DFT results

Compound	Case	Functional	Remark	H dissociation energy to interstitial H 5.0 Å into a-InGaZnO₄, EF at the VBM of a-InGaZnO₄ [eV]	Binding energy of H relative to interstitial H at 5.0 Å into the amorphous InGaZnO₄, positive for bound, EF at the a-InGaZnO₄ midgap [eV]	EB, positive when bound, relative to interstitial H 5.0 Å deep in amorphous InGaZnO₄, EF = E_CBM of amorphous InGaZnO₄ [eV]
near-interfacial V_O defect with one H atom added, a-SiO₂ on a-InGaZnO₄, model #2	6.4 Å into the a-InGaZnO₄ from interface 2	r²SCAN	one site in one model; includes a wider rearrangement of the stack; a lower structure may be missing; the passivant doesn't stay bonded at the defect; not checked against measurements	0.00	0.00	0.00